substitutional Sb on Ge or Si sites at the Si0.5Ge0.5/Ge(001) interface, 1.55 x 10^14 cm^-2 | r2SCAN (remark: the alloy is an ordered stand-in) | energy difference ΔE for Ge-site substitution in bulk-like Ge, measured from the main interface site: 0.13 eV | substitutional dopant energy in the sixth germanium atomic layer from the interface, referenced to the primary interface site: 0.13 eV | ΔE (substituting for Ge in Ge atomic layer 3, relative to the main interface site): 0.10 eV | energy of the substitutional solute in the first atomic layer on the Ge side, relative to the primary interface site: 0.08 eV | energy with respect to the main interfacial site when replacing silicon in the first atomic layer of Si0.5Ge0.5: 0.07 eV | energy with respect to the main interfacial site when replacing germanium in the first atomic layer of Si0.5Ge0.5: 0.02 eV
C substituting for Si at the C54-TiSi2(311)/Si(111) interface, 1.3 x 10^14 cm^-2 | r2SCAN (remark: another sort of site lies lower; the contact is strongly strained; a lone dopant may differ; an idealized interface; this method failed its lab check) | relative energy of the interstitial in the interior of C54-TiSi2 (main interface site = 0): 0.82 eV
interstitial H at the ScSi(010)/Si(001) interface, 1.69 x 10^14 cm^-2 | r2SCAN (remark: an idealized interface; this method failed its lab check) | interstitial energy in the silicon interior with respect to the main interface site: 1.90 eV | ΔE (main interface site → interfacial interstitial site): 0.00 eV | energy difference, bulk interstitial in ScSi minus principal interface site: -0.08 eV
NiSi(010)/Si(001) interface with Er substituted for Ni, 1.69 x 10^14 cm^-2 | HSE06 (remark: another sort of site lies lower; a lone dopant may differ; an idealized interface; the same calculation in r2SCAN failed its lab check) | E(Ni site, 2nd NiSi atomic layer) − E(main interface site): 0.00 eV | energy relative to the main interface site (Si site, third atomic layer of NiSi): -0.60 eV | site energy when replacing nickel in the interior of NiSi, with the main interface site taken as zero: 2.11 eV
N in place of Si at the interface of NiSi2(001) on Si(001), 1.69×10¹⁴ per cm² | r2SCAN (remark: another sort of site lies lower; a nearly equal site gives another shift; an idealized interface; this method failed its lab check) | energy difference ΔE for Si-site substitution in bulk-like Si, measured from the main interface site: 0.59 eV | interstitial energy in the silicon interior with respect to the main interface site: 0.40 eV | substitutional impurity energy in the seventh atomic plane of silicon, referenced to the principal interface site: 0.55 eV | ΔE (substituting for Si in Si atomic layer 3, relative to the main interface site): 0.00 eV | energy at the substitutional site in the second Si atomic layer relative to the main interface site: 0.16 eV | ΔE (main interface site → interfacial interstitial site): -0.44 eV
interstitial H at the Ti5Si3(10-11)/Si(001) interface, 1.69 x 10^14 cm^-2 | r2SCAN (remark: the contact is strongly strained; an idealized interface; this method failed its lab check) | interstitial energy in the silicon interior with respect to the main interface site: 2.37 eV | ΔE (main interface site → interfacial interstitial site): 0.00 eV | energy difference, bulk interstitial in Ti5Si3 minus principal interface site: 0.04 eV
substitutional In impurity (Ge or Si site) at the Si0.5Ge0.5-on-Si(001) interface, 1.69 x 10^14 cm^-2 | r2SCAN (remark: the alloy is an ordered stand-in) | energy difference ΔE for Si-site substitution in bulk-like Si, measured from the main interface site: 0.28 eV | substitutional dopant energy in the sixth silicon atomic layer from the interface, referenced to the primary interface site: 0.28 eV | ΔE (substituting for Si in Si atomic layer 3, relative to the main interface site): 0.22 eV | energy of the substitutional solute in the first atomic layer on the Si side, relative to the primary interface site: 0.12 eV | energy with respect to the main interfacial site when replacing silicon in the first atomic layer of Si0.5Ge0.5: 0.11 eV | E(Ge site, 2nd Si0.5Ge0.5 atomic layer) − E(main interface site): 0.06 eV
(001)-oriented TiSi contact on (111)-oriented silicon, with arsenic substituted for silicon at the interface, 1.95 x 10^14 cm^-2 | r2SCAN (remark: the contact is strongly strained; an idealized interface; this method failed its lab check) | E(Si site, 2nd TiSi atomic layer) − E(main interface site): 0.60 eV | site energy when replacing silicon in the interior of TiSi, with the main interface site taken as zero: 0.71 eV
interstitial Cl at the TiC(111)/4H-SiC(0001) interface, 3.05 x 10^14 cm^-2 | r2SCAN (remark: a lone dopant may differ; an idealized interface; this method failed its lab check on Si and Ge) | energy difference between an interstitial deep in the 4H-SiC layer and the main interface site, E_interstitial − E_interface: 5.99 eV | ΔE (main interface site → interfacial interstitial site): 0.00 eV | energy difference, bulk interstitial in TiC minus principal interface site: 0.65 eV
NiSi(001)/Si(001) interface with Sc substituted for Ni, 1.12 x 10^14 cm^-2 | HSE06 (remark: another sort of site lies lower; a nearly equal site gives another shift; the contact is strongly strained; an idealized interface; the same calculation in r2SCAN failed its lab check) | ΔE (main interface site → interfacial interstitial site): -0.07 eV | relative defect energy of X_Ni in the interface, referred to the main interface site: 0.00 eV | energy relative to the main interface site (Ni site, third atomic layer of NiSi): 0.12 eV | site energy when replacing nickel in the interior of NiSi, with the main interface site taken as zero: 2.65 eV
N substituting for Ge or Si at the Ge/Si(110) heterointerface, 1.59 x 10^14 cm^-2 | r2SCAN (remark: another sort of site lies lower) | energy of the substitutional solute in the first atomic layer on the Si side, relative to the primary interface site: 0.00 eV | energy of the substitutional solute in the first atomic layer on the Ge side, relative to the primary interface site: 0.54 eV | energy difference ΔE for Ge-site substitution in bulk-like Ge, measured from the main interface site: 0.58 eV
Mn in place of Al, Ga or In at the interface of In0.5Al0.5P on In0.5Ga0.5P(001), 1.55×10¹⁴ per cm² | HSE06 | site energy when replacing gallium in the interior of In0.5Ga0.5P, with the main interface site taken as zero: -0.01 eV | energy difference ΔE when replacing Ga in the fourth In0.5Ga0.5P atomic layer, measured from the main interface site: 0.00 eV | E(Ga site, 2nd In0.5Ga0.5P atomic layer) − E(main interface site): 0.01 eV | site energy when replacing aluminum in the interior of In0.5Al0.5P, with the main interface site taken as zero: 0.08 eV
interstitial F atom at the Si0.5Ge0.5-on-Ge(001) interface, 1.55 x 10^14 cm^-2 | r2SCAN (remark: the alloy is an ordered stand-in) | interstitial energy in the germanium interior with respect to the main interface site: 0.26 eV | ΔE (main interface site → interfacial interstitial site): 0.00 eV | energy difference, bulk interstitial in Si0.5Ge0.5 minus principal interface site: 0.11 eV
Te in place of Si at the interface of GaP on Si(001), 1.69×10¹⁴ per cm² | HSE06 | energy difference ΔE for Si-site substitution in bulk-like Si, measured from the main interface site: 0.25 eV | energy at the substitutional site in the second Si atomic layer relative to the main interface site: 0.00 eV | energy of the substitutional solute in the first atomic layer on the Si side, relative to the primary interface site: 0.08 eV
Sb substituting for Ge or Si at the Ge/Si(111) heterointerface, 1.95 x 10^14 cm^-2 | r2SCAN | energy difference ΔE for Ge-site substitution in bulk-like Ge, measured from the main interface site: 0.24 eV
Mg substituting for Ga at the HfN(111)/GaN(0001) interface, 2.85 x 10^14 cm^-2 | HSE06 (remark: another sort of site lies lower; a lone dopant may differ; an idealized interface; the same calculation in r2SCAN failed its lab check on Si and Ge) | site energy when replacing gallium in the interior of GaN, with the main interface site taken as zero: 1.60 eV | energy relative to the main interface site (Ga site, third atomic layer of GaN): 0.61 eV | energy with respect to the main interfacial site when replacing gallium in the first atomic layer of GaN: 0.00 eV | E(Hf site, 2nd HfN atomic layer) − E(main interface site): -0.85 eV
O as an interstitial at the interface of Si0.5Ge0.5 on Si(001), 1.69×10¹⁴ per cm² | HSE06 (remark: the alloy is an ordered stand-in) | interstitial energy in the silicon interior with respect to the main interface site: 0.09 eV | ΔE (main interface site → interfacial interstitial site): 0.00 eV | energy difference, bulk interstitial in Si0.5Ge0.5 minus principal interface site: -0.03 eV
Se-for-As substitution at the Ag/GaAs interface, Ag(110) on GaAs(110), 2.2 x 10^14 cm^-2 | r2SCAN (remark: a lone dopant may differ; an idealized interface; this method failed its lab check on Si and Ge) | site energy when replacing arsenic in the interior of GaAs, with the main interface site taken as zero: 1.17 eV | relative energy for As-site substitution in the 5th GaAs atomic layer (main interface site taken as zero): 0.86 eV | E(As site, 2nd GaAs atomic layer) − E(main interface site): 0.15 eV | energy with respect to the main interfacial site when replacing arsenic in the first atomic layer of GaAs: 0.00 eV
S_Ge at the NiGe(001)/Ge(001) interface, 1.03 x 10^14 cm^-2 | r2SCAN (remark: the contact is strongly strained; an idealized interface; this method failed its lab check) | E(Ge site, 2nd NiGe atomic layer) − E(main interface site): 0.00 eV | site energy when replacing germanium in the interior of NiGe, with the main interface site taken as zero: 0.90 eV
In0.5Al0.5As on In0.5Ga0.5As(001) with Cu incorporated interstitially at the interface, 1.44 x 10^14 cm^-2 | r2SCAN | energy difference, bulk interstitial in In0.5Ga0.5As minus principal interface site: -0.06 eV | ΔE (main interface site → interfacial interstitial site): 0.00 eV | energy difference, bulk interstitial in In0.5Al0.5As minus principal interface site: 0.02 eV
WSi2(110)/Si(111) interface with Y substituted for W, 1.95 x 10^14 cm^-2 | r2SCAN (remark: the contact is strongly strained; a lone dopant may differ; an idealized interface; this method failed its lab check) | interstitial energy in the silicon interior with respect to the main interface site: 2.32 eV | E(W site, 2nd WSi2 atomic layer) − E(main interface site): 0.00 eV | site energy when replacing tungsten in the interior of WSi2, with the main interface site taken as zero: 2.24 eV
Mg-for-Ga substitution at the Pd/GaAs interface, Pd(001) on GaAs(001), 1.56 x 10^14 cm^-2 | HSE06 (remark: an idealized interface; the same calculation in r2SCAN failed its lab check on Si and Ge) | site energy when replacing gallium in the interior of GaAs, with the main interface site taken as zero: 0.64 eV | energy relative to the main interface site (Ga site, third atomic layer of GaAs): 0.00 eV
(010)-oriented TiGe2 contact on (001)-oriented germanium, with boron substituted for germanium at the interface, 1.24 x 10^14 cm^-2 | r2SCAN (remark: another sort of site lies lower; the contact is strongly strained; an idealized interface; this method failed its lab check) | E(Ge site, 2nd TiGe2 atomic layer) − E(main interface site): 0.35 eV | site energy when replacing germanium in the interior of TiGe2, with the main interface site taken as zero: 1.62 eV | energy difference, bulk interstitial in TiGe2 minus principal interface site: 1.18 eV
Se in place of Si at the interface of MoSi2(110) on Si(001), 1.12×10¹⁴ per cm² | r2SCAN (remark: an idealized interface; this method failed its lab check) | energy difference ΔE for Si-site substitution in bulk-like Si, measured from the main interface site: 2.14 eV | substitutional impurity energy in the seventh atomic plane of silicon, referenced to the principal interface site: 1.98 eV | ΔE (substituting for Si in Si atomic layer 3, relative to the main interface site): 0.00 eV | energy of the substitutional solute in the first atomic layer on the Si side, relative to the primary interface site: 0.46 eV | site energy when replacing silicon in the interior of MoSi2, with the main interface site taken as zero: 2.79 eV
C54-TiSi2(311)/Si(111) interface with interstitial O, 1.3 x 10^14 cm^-2 | HSE06 (remark: the contact is strongly strained; an idealized interface; the same calculation in r2SCAN failed its lab check) | interstitial energy in the silicon interior with respect to the main interface site: 0.66 eV | ΔE (main interface site → interfacial interstitial site): 0.00 eV | relative energy of the interstitial in the interior of C54-TiSi2 (main interface site = 0): 1.93 eV
phosphorus occupying the germanium site at the interface of GeO2 grown on (111)-oriented germanium, 1.79 x 10^14 cm^-2 | r2SCAN (remark: energies inside the insulator are largely the cost of charging the slab; an idealized interface; this method failed its lab check) | energy difference ΔE for Ge-site substitution in bulk-like Ge, measured from the main interface site: 1.25 eV | substitutional dopant energy in the sixth germanium atomic layer from the interface, referenced to the primary interface site: 1.25 eV | ΔE (substituting for Ge in Ge atomic layer 3, relative to the main interface site): 1.12 eV | energy of the substitutional solute in the first atomic layer on the Ge side, relative to the primary interface site: 1.26 eV | relative defect energy of X_Ge in the interface, referred to the main interface site: 0.00 eV | site energy when replacing germanium in the interior of GeO2, with the main interface site taken as zero: 0.33 eV
B in place of Ge or Si at the interface of NiSi0.5Ge0.5(010) on Si0.5Ge0.5(001), 1.62×10¹⁴ per cm² | HSE06 (remark: an idealized interface; the same calculation in r2SCAN failed its lab check) | site energy when replacing silicon in the interior of Si0.5Ge0.5, with the main interface site taken as zero: 1.04 eV | energy relative to the main interface site (Si site, third atomic layer of Si0.5Ge0.5): 0.66 eV | energy with respect to the main interfacial site when replacing silicon in the first atomic layer of NiSi0.5Ge0.5: 0.00 eV | site energy when replacing germanium in the interior of NiSi0.5Ge0.5, with the main interface site taken as zero: 1.02 eV
P in place of Ge at the interface of PtGe2(100) on Ge(001), 1.55×10¹⁴ per cm² | r2SCAN (remark: the contact is strongly strained; a lone dopant may differ; an idealized interface; this method failed its lab check) | energy relative to the main interface site (Ge site, third atomic layer of PtGe2): 0.12 eV | site energy when replacing germanium in the interior of PtGe2, with the main interface site taken as zero: 0.22 eV
(0001)-oriented Y3Si5 contact on (111)-oriented silicon, with antimony substituted for silicon at the interface, 1.3 x 10^14 cm^-2 | HSE06 (remark: a lone dopant may differ; an idealized interface; the same calculation in r2SCAN failed its lab check) | energy difference ΔE for Si-site substitution in bulk-like Si, measured from the main interface site: 0.79 eV | ΔE (substituting for Si in Si atomic layer 3, relative to the main interface site): 0.72 eV | energy of the substitutional solute in the first atomic layer on the Si side, relative to the primary interface site: 0.00 eV | E(Si site, 2nd Y3Si5 atomic layer) − E(main interface site): 0.08 eV | site energy when replacing silicon in the interior of Y3Si5, with the main interface site taken as zero: -0.57 eV
substitutional B at the SiO2/Si(001) interface, Si site, dimer model, 1.69 x 10^14 cm^-2 | r2SCAN (remark: energies inside the insulator are largely the cost of charging the slab; an idealized interface; this method failed its lab check) | energy difference ΔE for Si-site substitution in bulk-like Si, measured from the main interface site: 0.21 eV | substitutional dopant energy in the sixth silicon atomic layer from the interface, referenced to the primary interface site: 0.22 eV | ΔE (substituting for Si in Si atomic layer 3, relative to the main interface site): 0.29 eV | energy at the substitutional site in the second Si atomic layer relative to the main interface site: 0.00 eV | energy of the substitutional solute in the first atomic layer on the Si side, relative to the primary interface site: 0.59 eV | site energy when replacing silicon in the interior of SiO2, with the main interface site taken as zero: 2.96 eV
O in place of N at the interface of TiN(111) on GaN(10-10), 3.03×10¹⁴ per cm² | HSE06 (remark: the contact is strongly strained; a lone dopant may differ; an idealized interface; the same calculation in r2SCAN failed its lab check on Si and Ge) | site energy when replacing nitrogen in the interior of GaN, with the main interface site taken as zero: 2.81 eV | energy relative to the main interface site (N site, third atomic layer of GaN): 1.26 eV | energy with respect to the main interfacial site when replacing nitrogen in the first atomic layer of GaN: 0.00 eV | energy with respect to the main interfacial site when replacing nitrogen in the first atomic layer of TiN: 0.02 eV | site energy when replacing nitrogen in the interior of TiN, with the main interface site taken as zero: 1.71 eV
Mn in place of Ga at the interface of InAs on GaSb(001), 1.33×10¹⁴ per cm² | r2SCAN | site energy when replacing gallium in the interior of GaSb, with the main interface site taken as zero: 0.02 eV | ΔE vs. main interface site (Ga site, GaSb atomic layer 8): 0.02 eV | energy difference ΔE when replacing Ga in the fourth GaSb atomic layer, measured from the main interface site: 0.04 eV | E(Ga site, 2nd GaSb atomic layer) − E(main interface site): 0.00 eV